Calculated properties

compound & case & method & remark & result \\
\hline
silicon dangling bond with two Si neighbors and one O neighbor, near the interface between Si(001) and HfO$_{2}$ & 0.4 Å into the Si from interface 1, the upper (001) face of Si against HfO2, total charge 0, reaction: Si• + H2O → Si-OH + H & HISS & one path at one site in one model; the released atom ends up bonded, not free; an end point may not be fully relaxed; more than one step, with one saddle converged; not checked against measurements & reverse barrier 0.95 eV \\
clean ruthenium (0001) surface & (1-ethyl-1,4-cyclohexadiene)(ethylbenzene)ruthenium adsorbed on a full inhibitor layer of 3-hexyne (bound by hexyne → C6H9* + ½ H2; 3.2 per nm²), less one molecule per cell,, cell footprint 1.57 nm², gas pressure set to 10 Pa & transition-state theory on rev-vdW-DF2//r2SCAN+rVV10 & not checked against measurements; with estimated vibrations & log10 of the equilibrium fractional coverage by the intact molecule, ignoring reactions (250 °C) -10.5 \\
a 2-atom Bi cluster on W(110) & lowest flat-lying form & r2SCAN+rVV10 & - & shortest Bi-Bi distance within the cluster 3.23 Å; shortest distance to a surface W atom 2.79 Å; net Bader charge on the cluster -0.28 e; net Hirshfeld spin moment on the cluster 0.0 μB; adhesion energy against the free cluster frozen in this shape (positive if bound) 7.26 eV \\
wurtzite-structure GaN containing 8.33 at.% magnesium and 8.33 at.% hafnium relative to total cations & single-domain (0001) epitaxial film, -2% biaxial strain, alloy modeled by one Ga$_{40}$Mg$_{4}$Hf$_{4}$N$_{48}$ SQS & r2SCAN meta-GGA & not checked against measurements & piezoelectric constant e33 0.81 C/m²; piezoelectric constant e31 -0.62 C/m²; piezoelectric constant e15 -0.39 C/m²; piezoelectric constant e31,f of a clamped film -0.88 C/m² \\